DFT results

HSE06-D3(BJ)//r²SCAN+rVV10 with a ωB97M-V cluster correction predicts that the etch step (*Ge)(*GeH)2Ge(OH) + H2O(g) → (*Ge)(*GeH)Ge(OH)2 + *GeH2 (H2O breaking the Ge-Ge chain bond) on H-terminated Ge(110) (one H per surface Ge atom) (computational cell spanning 1.36 nm² in the surface plane) (remark: not checked against measurements) has an adsorption energy of the pre-reaction complex (negative if exothermic) of -0.35 eV and a ΔE_rxn from isolated reactants to product of 0.84 eV.
r²SCAN predicts that germanium at the coincidence-lattice interface of copper (111) with the titanium-terminated (111) face of TiN (lowest-energy site, one solute atom per 0.66 nm², 4:3 surface unit cell match, twist angle 30°, TiN strain -2.4% and -2.4%) (remark: an idealized interface, with no sites tried inside the TiN) has a smallest Ge-Cu spacing around the Ge solute of 2.41 Å, a smallest Ge-Ti spacing around the Ge solute of 2.74 Å, a Bader partial charge of the Ge impurity atom of -0.55 e, a μ_Hirshfeld(Ge solute) of 0.00 Bohr magnetons and a Voronoi cell volume of the Ge solute of 12.5 Å^3.
RPBE ΔSCF on r²SCAN+rVV10 geometries predicts that a Cl atom (bonded to 3 W of the surface) of reacted SiH3Cl (split into SiH3 (on W) and Cl (on W)) on bare W(110) (coverage 0.88 per nm²) (remark: its lab check passed, but had no case like this; other products may be lower) has a Cl 2p3/2 core-level binding energy relative to E_F (calibrated against one experimental peak) of 199.66 eV.
r²SCAN+rVV10 gives the band of the rock of CH2 bonded to C and N (mixed with the rock of CH3 bonded to C; rock of CH3 bonded to N; the higher in wavenumber of 2 such; one mode per cell) at the reacting site before the step N-Hf(NH2)(NEtMe)2* + NH3 → N-Hf(NH2)2(NEtMe)* + HNEtMe (earlier: Hf(NEtMe)4 binds at N-H and loses NEtMe as HNEtMe, then NH3 replaces the grafted group's NEtMe with NH2, releasing HNEtMe) on β-Si3N4(0001) with 6.0 NH2 and 6.0 NH per nm² (1.5 nm² cell) (remark: such values missed their lab check in r2SCAN+rVV10) a harmonic vibrational wavenumber ν̃ of 1163 cm⁻¹.
r²SCAN predicts that a substitutional zinc impurity at the indium site (Zn_In) in InAl3As4 (#215) (atomically ordered alloy) has a nearest-neighbour Zn–As distance, charge state -1 of 2.46 Å and an off-center displacement of Zn (charge state -1) of 0.01 Å.
r²SCAN ΔSCF gives a Zn atom (neighbours O at 2.11, 2.14, 2.15, 2.23 and 2.26 Å; H at 1.80 Å; nearest metal Zn at 3.10 Å; 1.8 Å from the defect) at an O vacancy holding one H (charge -1; as H on metal; the missing O was bonded to 2 In, 1 Ga and 1 Zn; nearest metals Zn at 2.0 Å, Ga at 2.1 Å, In at 2.3 Å, In at 2.5 Å and In at 3.2 Å) in amorphous In-Ga-Zn-O (In:Ga:Zn = 3:1:1) (remark: not checked against measurements; a learned potential made the glass; it may ionize in a larger cell; metals trap two of the electrons, and in HSE06 such forms are almost never as stable as charge +1; without the cell's charged background, about 0.2 eV higher per unit of positive charge) a Zn 2p core-level binding energy shift relative to the Zn average in the defect-free film of 0.00 eV.
r²SCAN ΔSCF on r²SCAN+rVV10 geometries predicts that an O atom (bonded to H and C, and to Ta of the surface) of intact adsorbed CF3COOH on bare cubic TaN(100), distorted (coverage 0.65 per nm²) (remark: its lab check passed, but had no case like this; the thin slab distorts; the surface is metastable, as it has a lower form; the slab is probably too thin, so it may be 0.4 eV off) has an O 1s core-level binding energy relative to E_F (calibrated against one experimental peak) of 533.35 eV.
DD-r²SCAN gives the complex formed by a substitutional magnesium impurity at the hafnium site and a substitutional fluorine impurity at the oxygen site (Mg_Hf–F_O) in o-hafnium oxide (#29) (lowest-energy configuration for each charge state) (remark: not checked against measurements) a (−1/−3) charge transition level above the VBM of 6.30 eV, a d(E_T − E_V)/dp, -1/-3 level of 18 meV/GPa and a pressure coefficient of the (-1/-3) transition level relative to the conduction band, as depth below the CBM of -7 meV/GPa.
dielectric-dependent r²SCAN hybrid on r²SCAN geometries gives interstitial Ni at the Ga core of the 90° Shockley partial in gallium arsenide (#216) (Burgers vector 1/6⟨112⟩, line along ⟨110⟩, glide plane (111), core structure: glide set, with the double-period reconstruction, one defect per 16.0 Å of line) (remark: the same calculation in r2SCAN missed its lab check in Si; includes the potential of a charged line, which depends on the cell) a segregation energy from the bulk (charge state 0) to the dislocation core (charge state +1), Fermi level at mid-gap, sign chosen so that positive means attraction of 1.00 eV.
PBEsol on r²SCAN geometries predicts that a substitutional calcium impurity (Ca_Rh) in rhodium (#225) (remark: not checked against measurements) has an E_sol(Ca) vs. bulk Ca of 0.65 eV.
ωB97X-D3(BJ) predicts that the gas-phase protolysis SiH2I2 + CH3SH → SiH2ISCH3 + HI has an entropy of activation at 298 K and 1 bar (singlet pathway, from separated reactants) of -166.6 J/(mol K) and a zero-point vibrational energy contribution to the enthalpy of activation from separated reactants along the singlet path of 1.2 kJ mol⁻¹.
transition-state theory with Eckart tunneling on r²SCAN-D4//ωB97X-D3(BJ) gives Ni(dmap)2 + CH3 → Ni(CH3N(CH3)CH2C(CH3)O)(dmap) + CH4 (gas-phase abstraction) (dmap: 1-dimethylamino-2-propoxide) (remark: not checked against measurements) a base-10 logarithm of the limiting high-pressure rate constant k_∞ in cm³ molecule⁻¹ s⁻¹ at 100 °C of -13.3, a base-10 logarithm of the limiting high-pressure rate constant k_∞ in cm³ molecule⁻¹ s⁻¹ at 200 °C of -13.1, a base-10 logarithm of the limiting high-pressure rate constant k_∞ in cm³ molecule⁻¹ s⁻¹ at 300 °C of -13.0 and a base-10 logarithm of the limiting high-pressure rate constant k_∞ in cm³ molecule⁻¹ s⁻¹ at 400 °C of -12.9.